formula & space group & case & theory & remark & result \\
\hline
monoclinic hafnium oxide & P2$_1$/c & complex of a Ta atom occupying a Hf lattice site and a N atom occupying an O lattice site, O site, CN = 4 (Hf), d$_{avg}$ = 2.20 Å, M = 1 μB (q = +1), 0 μB (q = 0), metastable at q = +1 & DD-r2SCAN & one charge is never the lowest (negative U); such values missed their lab check & E$_{em}$ for electron capture at q = +1 (vertical, if radiative) 3.49 eV; vertical photoionization energy for electron emission from charge state 0 6.08 eV \\
3C-SiC & F-43m & F on C's site, net spin 0 μB at charge +3 and 1 μB at charge +2 & r2SCAN meta-GGA & such energies were too low in their lab check & E$_{em}$ for electron capture at q = +3 (vertical, if radiative) 0.89 eV; vertical photoionization energy for electron emission from charge state +2 1.23 eV; vertical emission energy for radiative hole capture at charge state +2 0.49 eV; vertical valence-band-to-defect transition energy, initial charge +3 0.83 eV \\